Calculated properties

1. MnCs2F5 in #123: DFT (r2SCAN) largest spin moment on one atom 3.412 μB
2. La2SeF2Cl2 in #166, +2.4% [1-100] uniaxial strain: PET-MAD-S 1.6+D3(BJ) (machine-learned potential) volume 22 Å³/atom
3. KHCl2 in R-3m: SevenNet-0 (machine-learned potential) formation energy -1.3 eV/atom
4. cinnabar (mercury(II) sulfide) in #154: DFT (PBEsol) bulk modulus 23 GPa; vs experiment: bulk modulus = 19.4 GPa (α (cinnabar), 298 K)
5. PdYLiSi in #216: AM05 (remark: without LO-TO splitting) highest zone-center phonon frequency 385 cm-1
6. Sn3CdZnO8 in #8, +0.5% [010] uniaxial strain: DFT (r2SCAN) energy relative to the unstrained cell 0.244 meV/atom, uniaxial stress, positive in tension 1.195 GPa
7. MoN2 in P63/mmc, +1.2% uniaxial strain along [11-20]: r2SCAN+rVV10 energy relative to the unstrained cell 1.816 meV/atom, uniaxial stress, positive in tension 5.399 GPa
8. cubic tin(IV) oxide in #205: AM05 computed band gap 0.9 eV; vs experiment: SnO2 (P42/mnm): band gap = 3.5 eV (n-type electrode)
9. Co2NiFeGe8 in #71: DFT (r2SCAN) volume 17 Å³/atom
10. Cd6SnO8 in Fm-3m: DFT (r2SCAN) formation energy -1.4 eV/atom
11. MoFe3Si2 in P4/mmm: DFT (LDA) volume 11 Å³/atom
12. TiVC in Pmn21: WC density of states within about 0.2 eV of the Fermi level 0.549 states/eV per atom
13. HfSc2N3 in #164: DFT (PBEsol) (remark: without LO-TO splitting) highest zone-center phonon frequency 562 cm-1
14. NaCsGe2H6 in #6: DFT (r2SCAN) mean distance from the Cs site to its 9 nearest neighbours 3.216 Å
15. HfCa2Se4 in #139: MACE-MPA-0 (machine-learned potential) (remark: without LO-TO splitting) highest zone-center phonon frequency 243 cm-1
16. AlTlLi2Se4 in #82, biaxially strained by -2% in the (001) plane: DFT (PBEsol) static dielectric constant 11